Calculated properties

| Formula | Symmetry | System | Theory | Remark | Result |
|---|---|---|---|---|---|
| isolated neutral O–Zr diatomic system | - | lowest electronic state found, spin-unrestricted | scalar-relativistic MP2 | unlike r2SCAN's | 2M_S at R = 0.8 Å 2; 2M_S at R = 1.2 Å 0.00; 2M_S at R = 1.3 Å 0.00; 2M_S at R = 1.4 Å 0.00; 2M_S at R = 1.5 Å 0.00 |
| amorphous In-Zn mixed oxide with a molar In-to-Zn ratio of 1:3 | - | O atom (bonded to 2 In and 2 Zn; 2.67 Å from the defect) at an O vacancy (charge +2; the missing O was bonded to 4 In; nearest metals In at 2.2 Å, In at 2.5 Å, In at 2.6 Å, In at 2.6 Å and Zn at 2.9 Å) | HSE06 on r2SCAN geometries | such values missed their lab check; a learned potential made the glass | nuclear quadrupole coupling constant C_Q of ¹⁷O 4.35 MHz |
| amorphous-phase Ga2O3 | - | O atom (bonded to 3 Ga; to 4 Ga without the defect; 3.96 Å from the defect) at an O vacancy holding one H (charge -1; as H on metal; the missing O was bonded to 3 Ga; nearest metals Ga at 1.1 Å, Ga at 1.6 Å, Ga at 2.5 Å, Ga at 3.1 Å and Ga at 3.4 Å) | LAK on r2SCAN geometries | such values missed their lab check; a learned potential made the glass; metals trap two of the electrons, and in HSE06 such forms are almost never as stable as charge +1 | nuclear quadrupole coupling constant C_Q of ¹⁷O 3.26 MHz |
| 1T-PtSe2 monolayer, free-standing, with one top-side Se point vacancy and one Cs atom | - | where it lands from above | r2SCAN+rVV10 | - | Bader effective charge of Cs, positive for electron loss 0.86 e; Hirshfeld-partitioned spin magnetization on Cs 0.01 μ_B; total spin moment of the cell 1 μ_B; closest Cs–Pt distance 3.73 Å |
| Rh(111) (clean surface) | - | C atom (bonded to 3 H and C) of intact adsorbed acetic acid, coverage 1.01 per nm² | PBEsol ΔSCF on r2SCAN+rVV10 geometries | the hole is probably overscreened in this small cell; a charge-transfer final state, so the main line may lie higher | C 1s core-level binding energy relative to EF (calibrated against one experimental peak) 285.71 eV |
| Ru2Al3 | I4/mmm | Al vacancy, the 2a Al site | PBEsol + defect scattering theory | not checked against measurements | isotropic average of the dilute-limit defect resistivity per at.% 23.7 μΩ cm per at.% |
| dissociation of adsorbed Al(C2H5)2Br into adsorbed Al(C2H5)Br and C2H5 on the Al-terminated Al3Ti(110) surface | - | - | optB88-vdW//rev-vdW-DF2 | the same calculation in rev-vdW-DF2 missed its lab check; no saddle, as the path falls straight to the products; a reactant or product has no intact minimum | peak energy of the proposed reaction pathway with respect to the gaseous reactant -1.42 eV |
| gaseous [CuCl]2 | - | name: copper monochloride dimer | B2GP-PLYP-D3(BJ)//ωB97X-D3(BJ) | - | first vertical ionization energy 9.17 eV |
| a-SiO2 on monolayer MoS2 | - | mean line of the regular Si atoms inside the amorphous SiO2 in a stack | HSE06 ΔSCF on HSE06+D3(BJ) geometries | one small model of the interface | core-level Si 2p binding energy (from the valence band maximum of monolayer MoS2, calibrated to one measured line) 102.32 eV |
| self-diffusion along a grain boundary in fcc Al (Σ9 symmetric tilt, plane (114), axis [1-10]) | - | - | PBEsol | the same calculation in r2SCAN missed its lab check | migration activation energy of Al monovacancies along [1-10] 0.25 eV; migration activation energy of Al monovacancies along [22-1] 0.60 eV; Al self-interstitial migration energy along [1-10] 0.00 eV; Al self-interstitial migration energy along [22-1] 2.09 eV |
| gaseous Al(SiH3)3 | - | name: tris(silyl)aluminium | PBE0-D3(BJ)//ωB97X-D3(BJ) | not checked against measurements | first vertical ionization energy 8.95 eV; adiabatic IE 8.17 eV; vertical electron affinity 1.27 eV; electron affinity (adiabatic) 1.60 eV; anion VDE 2.17 eV |
| Y-substituted wurtzite Al0.83Sc0.17N (16.7% cation-site substitution) | - | stress-free, one quasi-random Al32Sc8Y8N48 cell, uniform polarization reversal through the layered hexagonal structure | r2SCAN | not checked against measurements | ferroelectric switching barrier 158.6 meV per formula unit; ΔE between final and initial polarization states, E_final − E_initial, with dopants kept on their original sites -11.1 meV per formula unit |